{"formula": "CaCl2", "case": "sheet", "xc": "r2SCAN+D3(BJ)", "remark": "doubtful: it includes the strain energy of another functional's geometry", "E_form [eV per atom]": -2.7}
{"formula": "GeC", "case": "2D slab", "xc": "revTPSS", "remark": "doubtful: it includes the strain energy of another functional's geometry", "E_form [eV per atom]": 0.7}
{"formula": "manganese platinum selenide MnPtSe₂", "sg": "Pmma", "xc": "PET-OMat-S (machine-learned potential)", "remark": "doubtful: it relaxed to a cell whose proportions differ from the given one's by over 8%", "E_form [eV per atom]": -0.2}
{"formula": "HfTiTaNbN₄", "sg": "P2/m", "case": "superlattice with a 1 + 1 repeat", "xc": "RPBE", "remark": "doubtful: it includes the strain energy of another functional's geometry", "E_form [eV per atom]": -1.1}
{"formula": "CuPt-ordered Ga₀.₅Al₀.₅As", "xc": "LAK", "remark": "doubtful: it includes the strain energy of another functional's geometry", "E_form [eV per atom]": -0.5}
{"formula": "Zn2TeS", "sg": "P-4m2", "xc": "PET-OMAD-S+D3(BJ) (machine-learned potential)", "E_form [eV per atom]": -0.5}
{"formula": "Fe2Co3Pt3", "sg": "P-4m2", "xc": "DFT-PBEsol", "remark": "doubtful: it includes the strain energy of another functional's geometry", "E_form [eV per atom]": -0.1}
{"formula": "ZnCdHg2S2Te2", "sg": "P3m1", "case": "1 + 1 superlattice", "xc": "PET-OMat-S (machine-learned potential)", "E_form [eV per atom]": -0.3}
{"formula": "tungsten rhenium molybdenum selenide W₂ReMoSe₈", "sg": "P-6m2", "case": "superlattice with a 1 + 1 repeat", "xc": "DFT-PBE", "remark": "doubtful: it includes the strain energy of another functional's geometry", "E_form [eV per atom]": -0.4}
{"formula": "WGeSi", "sg": "I4mm", "xc": "MACE-MPA-0 (machine-learned potential)", "E_form [eV per atom]": -0.1}
{"formula": "In₃GaTe₂SeS", "sg": "P3m1", "case": "superlattice with a 2 + 2 repeat", "xc": "r2SCAN+D3(BJ)", "E_form [eV per atom]": -0.5}
{"formula": "ScNbO4", "sg": "Cmmm", "xc": "SevenNet-l3i5+D3(BJ) (machine-learned potential)", "E_form [eV per atom]": -3.0}
{"formula": "Ni2MnFe", "sg": "P-6m2", "case": "2 + 2 superlattice", "xc": "SevenNet-l3i5 (machine-learned potential)", "E_form [eV per atom]": 0.0}
{"formula": "ZrSnSe₂S₂", "sg": "Cm", "case": "superlattice with a 1 + 1 repeat", "xc": "PBE+D3(BJ)", "E_form [eV per atom]": -0.9}
{"formula": "A15 Ta₃Sn", "xc": "DFT (LDA)", "E_form [eV per atom]": -0.1}
{"formula": "AlInN2", "sg": "R-3m", "xc": "DFT (LDA)", "remark": "doubtful: it includes the strain energy of another functional's geometry", "E_form [eV per atom]": -0.7}